Formula; Symmetry; System; Theory; Remark; Result
Ta₂AsP; Imm2; -; MACE-MPA-0 (machine-learned potential); -; B_0 202 GPa
HfTa₂C₃; P3̄m1; neutral antisite Ta on the Hf sublattice, supercell of 48 atoms; PBEsol; -; "avg. 1NN radial relaxation around the defect (+ outward, − inward) -0.034 Å; maximum atomic displacement in the host lattice 0.035 Å"
antimony arsenide; -; (112̄0) slab, thickness ≈ 10 Å, Sn substituted for the outermost Sb; LDA; doubtful; electronic DOS in a window of about ±0.2 eV centered on the Fermi energy 0.501 states/eV per atom
Ta₃WMo₂; Amm2; neutral antisite Ta on the Mo sublattice (14-fold site), supercell of 36 atoms; r2SCAN; -; maximum atomic displacement in the host lattice 0.038 Å
LiTi₂O₄; Imm2; (010) surface plane, 8.0 Å thick layer; r2SCAN+D3(BJ); -; workfunction 3.00 eV
CrB-type zirconium monosilicide; -; (001) surface plane, 17.0 Å thick layer; LDA; doubtful: it includes the strain energy of another functional's geometry; γ_surf 2.11 J m-2
InGaSSe; R3m; -; PET-OMat-S+D3(BJ) (machine-learned potential); without LO-TO splitting; top zone-centre optical mode 298 cm^-1
SbBN₂; P3̄m1; C atom occupying a N lattice site (next to 3 B), 1/16 substitution; rev-vdW-DF2; -; "lattice parameter a 2.876 Å; c-axis lattice parameter 15.60 Å; average distance from the impurity site to the 3 nearest atoms 1.705 Å; ΔV/V (per-atom volumes) -0.691 %"